gaseous AsMe3; PBE0-D3(BJ); As-L bond length (L bound through C) 1.963 Å; intrinsic atomic orbital charge on the central As 0.56 e; net atomic charge of the central arsenic atom by Bader partitioning 0.91 e
CsCl-type ScAl(110) with one adsorbed O atom per cell, 128 Å² surface cell; LAK + Boltzmann transport (remark: the same calculation in r2SCAN missed its lab check on pure metals; the bare face reconstructs in this cell); drift-momentum loss fraction 1 − p on electron scattering (specular = 0) 0.216; (ρ_film − ρ0)·t/2 for a thick film with two identical surfaces, averaged over current directions 8.32 μΩ cm nm; surface-scattering contribution to the resistivity–thickness product per surface, thick-film limit, current along [001] 7.15 μΩ cm nm; surface-scattering contribution to the resistivity–thickness product per surface, thick-film limit, current along [11̄0] 9.47 μΩ cm nm; diffuse scattering cross section per defect 22.8 Å²; rise in ρd above the clean-surface value, normalised to one defect per nm² 8.77 μΩ cm nm
a-HfO₂ with an areal fluorine density of 6.7×10¹⁴ cm⁻², reaction Hf* + F* + CH4(g) → Hf(CH3)* + HF(g) at a top Hf atom (originally bonded to 5 F and 1 O), surface unit cell of 1.19 nm²; RPBE//r2SCAN+rVV10 (remark: not checked against measurements; one patch of a glass that a learned potential made; the surface is metastable, as it has a lower form); ΔE_uptake of the ligand 2.33 eV
*SiH₂Cl₂ → *SiHCl₂ + *H on C54-TiSi₂(111) (Si-terminated); harmonic transition-state theory on r2SCAN+rVV10//rev-vdW-DF2 (remark: the same calculation in rev-vdW-DF2 missed its lab check on barriers; no saddle, as the path falls straight to the products); log10(k1/s⁻¹), forward step, T = 200 °C 12.7; log10(k1/s⁻¹), forward step, T = 300 °C 12.7; log10(k1/s⁻¹), forward step, T = 400 °C 12.6; log10 of the backward rate constant in site⁻¹ s⁻¹ at 300 °C and unit coverages 8.7; log10 γ at 300 °C, γ = reaction probability per gas-surface collision -0.1
zinc blende Si₀.₅Ge₀.₅ (space group No. 216), defect pair of a boron-for-silicon substitution and a germanium vacancy (B_Si–V_Ge), chemically ordered alloy, total spin moment of 0 μ_B in the -1 charge state and 1 μ_B in the -2 charge state; HSE06 (remark: the same atoms are lower as another defect; the spin is unsure; the pair isn't bound at some charges); generalised configuration coordinate offset ΔQ between the -1 and -2 charge states 4.95 amu^½ Å; largest atom displacement on changing charge state, -1/-2 0.45 Å
non-crystalline ZrSiO₄, reaction Si-O + H2O → Si-OH + H-O of one molecule with one Si-O bond, at a 1.67 Å scissile bond chosen as representative, where the attacked silicon has 4 O ligands and the leaving oxygen binds 1 Si and 2 Zr at 126° and 129° to the bond; r2SCAN+rVV10 (remark: a learned potential made the glass; other bonds change too); ZPE correction to the energy of the reactant complex (relative to the isolated molecule and pristine glass) 0.14 eV
methylated a-SiO₂ (SiOCH model) with 2.8 Si-CH₃ and 1.4 OH per nm², (cyclopentadienyl)tris(dimethylamido)hafnium adsorbed, 1.45 nm² surface unit cell; HSE06-D3(BJ)//r2SCAN+rVV10 (remark: not checked against measurements; one patch of a glass that a learned potential made; the slab may have a lower form); molecular E_ads, negative for exothermic adsorption -1.09 eV
the reaction Mo(CO)6* → Mo(CO)5* + CO* on Mo(110) precovered with 4.6 CO per nm², 1.75 nm² cell; harmonic transition-state theory on optB88-vdW//rev-vdW-DF2 (remark: the same calculation in rev-vdW-DF2 missed its lab check on clean surfaces' barriers; the barrier may be too high, as the path starts above the reactants' lowest state; may be too fast, as any rise to the separated fragments isn't counted); log10(k1/s⁻¹), forward step, T = 200 °C 8.7; log10(k1/s⁻¹), forward step, T = 300 °C 9.5; log10(k1/s⁻¹), forward step, T = 400 °C 10.0; log10 of the reactive sticking coefficient at 300 °C, neglecting site blocking by the layer 0.0